Computed values

* C8H6N2O2Te4 (P-1), +1.5% biaxial strain in the (010) plane: r2SCAN+D3(BJ)+SOC D(E) averaged from about 0.4 eV below to about 0.4 eV above EF 0.088 states/eV per atom
* Ti3NbAl8 (Cm): vdW-DF2 D(E) averaged from about 0.4 eV below to about 0.4 eV above EF 0.448 states/eV per atom
* Cr2B (Fddd), +1.2% biaxial strain in the (001) plane: r2SCAN+rVV10 D(E) averaged from about 0.4 eV below to about 0.4 eV above EF 0.764 states/eV per atom
* ordered AgSnSi0.5Ge0.5Se4 (C2), -3% equibiaxial strain in (010): vdW-DF2 D(E) averaged from about 0.4 eV below to about 0.4 eV above EF 0.367 states/eV per atom
* La2Fe17 (R-3m), +2% equibiaxial strain in (0001): HSE06 D(E) averaged from about 0.4 eV below to about 0.4 eV above EF 0.445 states/eV per atom, near-EF spin polarization -42.58 %, largest local magnetic moment (spin contribution) 3.045 μB
* α-CV2, at 5 GPa: r2SCAN D(E) averaged from about 0.4 eV below to about 0.4 eV above EF 0.570 states/eV per atom
* Nb3Cr5C4 (P4mm), ↑↓↑↓ spin stacking of (110) planes: r2SCAN D(E) averaged from about 0.4 eV below to about 0.4 eV above EF 0.479 states/eV per atom, largest local magnetic moment (spin contribution) 2.225 μB
* CuSn2Sb3 (Cm), +1% biaxial strain in the (001) plane, other dimensions held: vdW-DF D(E) averaged from about 0.4 eV below to about 0.4 eV above EF 0.229 states/eV per atom
* Sc6Ru4FeCo (P4/mmm), +2% uniaxial strain along [100]: PBEsol D(E) averaged from about 0.4 eV below to about 0.4 eV above EF 0.886 states/eV per atom, near-EF spin polarization -20.74 %, largest local magnetic moment (spin contribution) 1.808 μB, uniaxial stress σ (positive in tension) 3.469 GPa
* GaAs5 (Cc), at 8 GPa: rev-vdW-DF2 D(E) averaged from about 0.4 eV below to about 0.4 eV above EF 0.340 states/eV per atom
* V4MnMo3 (P4/mmm), ordered, space group P4/mmm, 50% unlike pairs: PBEsol D(E) averaged from about 0.4 eV below to about 0.4 eV above EF 0.692 states/eV per atom, ΔE vs. Im-3m order -2.646 meV/atom
* ordered Ba0.5Ca1.5Rh3Cu (R3m): PBEsol D(E) averaged from about 0.4 eV below to about 0.4 eV above EF 0.888 states/eV per atom